Computed values

Calculations on Sc9ZrAl2 [P4/mmm, no. 123] with r²SCAN yield an elastic tensor component C11 of 88.7 GPa, an elastic tensor component C12 of 43.1 GPa, an elastic tensor component C13 of 54.5 GPa, an elastic tensor component C33 of 92.1 GPa, an elastic tensor component C44 of 55.5 GPa and an elastic tensor component C66 of 48.7 GPa. Calculations on AgBi3Se5 [C2/m, no. 12] with r2SCAN+rVV10 yield an elastic tensor component C44 of 10.2 GPa, an elastic tensor component C55 of 22.6 GPa, an elastic tensor component C66 of 26.2 GPa, an elastic tensor component C15 of 3.9 GPa, an elastic tensor component C25 of 1.4 GPa and an elastic tensor component C35 of 12.1 GPa. With r2SCAN+rVV10, we obtain for C10H7Cl2NO [P-1, no. 2] an elastic tensor component C45 of -0.1 GPa, an elastic tensor component C46 of -0.3 GPa and an elastic tensor component C56 of 1.3 GPa. With r²SCAN, we obtain for V6AlSn [Pm-3, no. 200] an elastic tensor component C11 of 226 GPa, an elastic tensor component C12 of 68.1 GPa and an elastic tensor component C44 of 60.3 GPa. Calculations on Sc6Zn5Ga [Cmmm, no. 65] with r²SCAN yield an elastic tensor component C11 of 170 GPa, an elastic tensor component C12 of 15.7 GPa, an elastic tensor component C13 of 64.6 GPa, an elastic tensor component C22 of 169 GPa, an elastic tensor component C23 of 64.0 GPa and an elastic tensor component C33 of 122 GPa. With r²SCAN, we obtain for CaPt2GaGe [P4/nmm] (remark: elastically unstable) an elastic tensor component C11 of 134 GPa, an elastic tensor component C12 of 81.3 GPa, an elastic tensor component C13 of 113 GPa, an elastic tensor component C33 of 184 GPa, an elastic tensor component C44 of 41.9 GPa and an elastic tensor component C66 of -13.0 GPa. Calculations on GaPO4 [I-4, no. 82] with r²SCAN yield an elastic tensor component C11 of 59.7 GPa, an elastic tensor component C12 of -9.9 GPa, an elastic tensor component C13 of 22.9 GPa, an elastic tensor component C33 of 58.5 GPa, an elastic tensor component C44 of 20.7 GPa and an elastic tensor component C66 of 18.8 GPa. Calculations on NaW6CCl18 [P1, no. 1] with r2SCAN+U+rVV10 yield an elastic tensor component C44 of 10.4 GPa, an elastic tensor component C55 of 10.3 GPa, an elastic tensor component C66 of 10.7 GPa, an elastic tensor component C14 of -0.1 GPa, an elastic tensor component C15 of 0.3 GPa and an elastic tensor component C16 of 0.0 GPa. With r2SCAN+rVV10, we obtain for Ca6Sb3As [P21/c] an elastic tensor component C11 of 58.7 GPa, an elastic tensor component C12 of 30.4 GPa, an elastic tensor component C13 of 20.2 GPa, an elastic tensor component C22 of 76.2 GPa, an elastic tensor component C23 of 25.2 GPa and an elastic tensor component C33 of 45.4 GPa. With r²SCAN, we obtain for Ca3Cu4Si2 [C2/m, no. 12] an elastic tensor component C11 of 89.9 GPa, an elastic tensor component C12 of 37.3 GPa, an elastic tensor component C13 of 36.4 GPa, an elastic tensor component C22 of 128 GPa, an elastic tensor component C23 of 44.1 GPa and an elastic tensor component C33 of 88.5 GPa. With r²SCAN, we obtain for BaAu4Ge2 [C2/m] an elastic tensor component C11 of 101 GPa, an elastic tensor component C12 of 69.2 GPa, an elastic tensor component C13 of 66.0 GPa, an elastic tensor component C22 of 87.4 GPa, an elastic tensor component C23 of 52.1 GPa and an elastic tensor component C33 of 95.7 GPa. Calculations on La2Mg3Ag2 [C2/m] with r²SCAN yield an elastic tensor component C11 of 75.5 GPa, an elastic tensor component C12 of 42.8 GPa, an elastic tensor component C13 of 33.7 GPa, an elastic tensor component C22 of 72.4 GPa, an elastic tensor component C23 of 36.6 GPa and an elastic tensor component C33 of 63.6 GPa. With r²SCAN, we obtain for CaAgSn [P-6m2, no. 187] an elastic tensor component C11 of 132 GPa, an elastic tensor component C12 of 44.3 GPa, an elastic tensor component C13 of 24.3 GPa, an elastic tensor component C33 of 63.5 GPa and an elastic tensor component C44 of 25.1 GPa. With r²SCAN, we obtain for Sr2PdH4 [Pnma, no. 62] an elastic tensor component C11 of 87.1 GPa, an elastic tensor component C12 of 28.3 GPa, an elastic tensor component C13 of 30.9 GPa, an elastic tensor component C22 of 92.0 GPa, an elastic tensor component C23 of 27.1 GPa and an elastic tensor component C33 of 88.9 GPa. With r²SCAN, we obtain for RhUS3 [Pnma, no. 62] an elastic tensor component C44 of 38.9 GPa, an elastic tensor component C55 of 37.0 GPa and an elastic tensor component C66 of 58.2 GPa. With r²SCAN, we obtain for Ba4CaB3N6 [Im-3m, no. 229] an elastic tensor component C11 of 99.9 GPa, an elastic tensor component C12 of 64.5 GPa and an elastic tensor component C44 of 33.9 GPa. With r²SCAN, we obtain for Sr3Pt2Ge4 [C2/m, no. 12] an elastic tensor component C44 of 34.0 GPa, an elastic tensor component C55 of 52.2 GPa, an elastic tensor component C66 of 33.5 GPa, an elastic tensor component C15 of -11.4 GPa, an elastic tensor component C25 of -18.9 GPa and an elastic tensor component C35 of -24.0 GPa. With r²SCAN, we obtain for SrMg2Zn2Ga2 [R-3m, no. 166] an elastic tensor component C11 of 132 GPa, an elastic tensor component C12 of 28.7 GPa, an elastic tensor component C13 of 17.2 GPa, an elastic tensor component C33 of 86.3 GPa, an elastic tensor component C44 of 34.9 GPa and an elastic tensor component C14 of 6.2 GPa. Calculations on Fe3Ni3Ga2 [Pmmm, no. 47] with r²SCAN yield an elastic tensor component C44 of 93.3 GPa, an elastic tensor component C55 of 133 GPa and an elastic tensor component C66 of 116 GPa. Calculations on Mn5SnO8 [C2, no. 5] with r2SCAN+U yield an elastic tensor component C44 of 57.2 GPa, an elastic tensor component C55 of 58.0 GPa, an elastic tensor component C66 of 75.9 GPa, an elastic tensor component C15 of 1.9 GPa, an elastic tensor component C25 of 0.9 GPa and an elastic tensor component C35 of -0.9 GPa. With r²SCAN, we obtain for IrPdSb [P21/m, no. 11] an elastic tensor component C44 of 37.4 GPa, an elastic tensor component C55 of 48.5 GPa, an elastic tensor component C66 of 75.7 GPa, an elastic tensor component C15 of -16.4 GPa, an elastic tensor component C25 of -19.1 GPa and an elastic tensor component C35 of -47.3 GPa. With r²SCAN, we obtain for BaSnO2 [P21/c, no. 14] an elastic tensor component C46 of -2.3 GPa. With r²SCAN, we obtain for Ba3Zn2Ga4 [C2/m, no. 12] an elastic tensor component C46 of -6.1 GPa. Calculations on YHf2Sn [Cmcm, no. 63] with r²SCAN yield an elastic tensor component C44 of 50.6 GPa, an elastic tensor component C55 of 90.3 GPa and an elastic tensor component C66 of 52.4 GPa. Calculations on Zr2Mn3Ni4 [C2/m, no. 12] with r²SCAN yield an elastic tensor component C44 of 83.1 GPa, an elastic tensor component C55 of 30.5 GPa, an elastic tensor component C66 of 67.0 GPa, an elastic tensor component C15 of -16.6 GPa, an elastic tensor component C25 of 24.2 GPa and an elastic tensor component C35 of 6.6 GPa. With r²SCAN, we obtain for InVSe3 [P21/m, no. 11] an elastic tensor component C46 of 7.0 GPa. With r²SCAN, we obtain for ilmenite-type LiAsO3 an elastic tensor component C15 of -2.4 GPa. Calculations on C7H11MnN5O7 [P-1, no. 2] with r2SCAN+rVV10 yield an elastic tensor component C24 of -11.4 GPa, an elastic tensor component C25 of -4.8 GPa, an elastic tensor component C26 of -2.3 GPa, an elastic tensor component C34 of -3.8 GPa, an elastic tensor component C35 of -11.3 GPa and an elastic tensor component C36 of 3.3 GPa. Calculations on Sc [R-3m] with r²SCAN yield an elastic tensor component C11 of 110 GPa, an elastic tensor component C12 of 40.8 GPa, an elastic tensor component C13 of 22.1 GPa, an elastic tensor component C33 of 115 GPa, an elastic tensor component C44 of 31.7 GPa and an elastic tensor component C14 of 6.3 GPa. Calculations on SmMo6S8 [R-3] with r²SCAN yield an elastic tensor component C15 of 2.5 GPa. Calculations on Mg2FeTaO6 [R3, no. 146] with r2SCAN+U yield an elastic tensor component C11 of 322 GPa, an elastic tensor component C12 of 132 GPa, an elastic tensor component C13 of 105 GPa, an elastic tensor component C33 of 290 GPa, an elastic tensor component C44 of 83.3 GPa and an elastic tensor component C14 of 15.5 GPa. With r²SCAN, we obtain for Sc4CoAu [C2/c] an elastic tensor component C44 of 26.8 GPa, an elastic tensor component C55 of 36.3 GPa, an elastic tensor component C66 of 8.1 GPa, an elastic tensor component C15 of 5.2 GPa, an elastic tensor component C25 of -1.4 GPa and an elastic tensor component C35 of -17.3 GPa.